Simulation summary

We ran PBE on Ga₂NAs [P3m1] ((0001) plane strained biaxially by +1.2%) and found that its density of states within about 0.2 eV of the Fermi energy is 0.133 states/eV per atom.
We ran WC on TiVMoC2 [R3m] and found that its density of states within about 0.2 eV of the Fermi energy is 0.417 states/eV per atom.
We ran TPSS on ZrBrCl [P4/nmm] and found that its density of states within about 0.2 eV of the Fermi energy is 1.583 states/eV per atom.
When CaGa2 [P63/mmc] (at 0.5 GPa) is calculated with PBEsol, the density of states within about 0.2 eV of the Fermi energy is 0.124 states/eV per atom.
When ZrTiTe₄ [P3̄m1] is calculated with r2SCAN+rVV10, the density of states within about 0.2 eV of the Fermi energy is 0.346 states/eV per atom.
When WPt₃ [I4/mmm] is calculated with PW91, the density of states within about 0.2 eV of the Fermi energy is 0.717 states/eV per atom and the mean magnitude of the group velocity on the Fermi surface is 4.119 10⁵ m/s.
We ran PBEsol on Si4GeSn3 [Cm] (-3% biaxial strain in the (001) plane) and found that its density of states within about 0.2 eV of the Fermi energy is 0.189 states/eV per atom, its ΔE vs. the undeformed cell is 14.94 meV per atom and its average of the two in-plane principal stresses (tension taken as positive) is -3.208 GPa.
When VPtSe4 [P2/m] (on the lattice of VPtS4) is calculated with PBE+D3(BJ), the density of states within about 0.2 eV of the Fermi energy is 0.514 states/eV per atom, the degree of spin polarisation around E_F is 53.83 % and the highest spin moment of any atom is 1.251 μ_B.
When Sn₃In [Pm3̄m] is calculated with PBE (remark: doubtful), the density of states within about 0.2 eV of the Fermi energy is 0.692 states/eV per atom and the mean magnitude of the group velocity on the Fermi surface is 7.179 10⁵ m/s.
When ZrMoCN [P3m1] is calculated with LDA, the density of states within about 0.2 eV of the Fermi energy is 0.377 states/eV per atom and the mean magnitude of the group velocity on the Fermi surface is 3.766 10⁵ m/s.
When MgZn₅P [P4/mmm] is calculated with PBE, the density of states within about 0.2 eV of the Fermi energy is 0.265 states/eV per atom.
When SrCd₃O₄ [Pm3̄m] (lattice fixed to that of SrEu₃O₄) is calculated with r2SCAN+rVV10 (remark: doubtful), the density of states within about 0.2 eV of the Fermi energy is 0.018 states/eV per atom.
When Ba₃N [P6₃/mcm] is calculated with PW91, the density of states within about 0.2 eV of the Fermi energy is 0.775 states/eV per atom.
We ran LAK on LaFeO₂S [P4/mmm] and found that its density of states within about 0.2 eV of the Fermi energy is 0.259 states/eV per atom, its degree of spin polarisation around E_F is -21.36 % and its highest spin moment of any atom is 3.803 μ_B.
We ran LDA on GeSi₄C₄Sn [Imm2] ((001) plane strained biaxially by +1%) and found that its density of states within about 0.2 eV of the Fermi energy is 0.092 states/eV per atom and its average of the two in-plane principal stresses (tension taken as positive) is 2.945 GPa.
We ran LDA (VWN) on PtSeTe [P3m1] and found that its density of states within about 0.2 eV of the Fermi energy is 0.337 states/eV per atom and its mean magnitude of the group velocity on the Fermi surface is 5.506 10⁵ m/s.
We ran PBE on RuCo₂ [P3̄m1] and found that its density of states within about 0.2 eV of the Fermi energy is 1.472 states/eV per atom, its mean magnitude of the group velocity on the Fermi surface is 3.144 10⁵ m/s, its degree of spin polarisation around E_F is -26.30 % and its highest spin moment of any atom is 1.552 μ_B.
When LaRu3Si2 [P6/mmm] is calculated with r²SCAN, the density of states within about 0.2 eV of the Fermi energy is 0.847 states/eV per atom.
We ran r²SCAN on RuPb2TaO6 [Fm-3m] and found that its density of states within about 0.2 eV of the Fermi energy is 0.312 states/eV per atom, its degree of spin polarisation around E_F is -99.74 % and its highest spin moment of any atom is 0.803 μ_B.
We ran PBEsol on GdYTe₂ [P6̄m2] ((112̄0) plane strained biaxially by +1.2%) (remark: doubtful) and found that its density of states within about 0.2 eV of the Fermi energy is 1.104 states/eV per atom and its degree of spin polarisation around E_F is -38.73 %.
We ran PBE+D3(BJ) on InBSb₂ [P3m1] ((112̄0) plane strained biaxially by +0.8%) and found that its density of states within about 0.2 eV of the Fermi energy is 0.255 states/eV per atom and its mean magnitude of the group velocity on the Fermi surface is 4.844 10⁵ m/s.
We ran PBE on NaCl-type CdTe (-2.25% uniaxial strain parallel to [110]) and found that its density of states within about 0.2 eV of the Fermi energy is 0.430 states/eV per atom and its mean magnitude of the group velocity on the Fermi surface is 5.500 10⁵ m/s.
We ran PBE on HfZr [Pm3̄m] (at 3 GPa) and found that its density of states within about 0.2 eV of the Fermi energy is 1.738 states/eV per atom, its mean magnitude of the group velocity on the Fermi surface is 3.912 10⁵ m/s and its enthalpy difference with respect to the P6̄m2 structure is 124.2 meV per atom.
When WTi3Si4 [Pmm2] is calculated with PBEsol, the density of states within about 0.2 eV of the Fermi energy is 0.502 states/eV per atom.